DFT results

underdense amorphous InGaZnO4 of density 5.53 g/cm³, O atom (bonded to 1 Ga and 2 Zn; 2.98 Å from the defect) at interstitial H (charge -1; as H on metal; nearest metals Zn at 1.7 Å, Zn at 1.7 Å, Ga at 3.3 Å, Zn at 3.5 Å and In at 3.7 Å)
functional: LAK on r2SCAN geometries
remark: such values missed their lab check; a learned potential made the glass; usually not the lowest form at this charge
quadrupole coupling C_Q of ¹⁷O: 4.35 MHz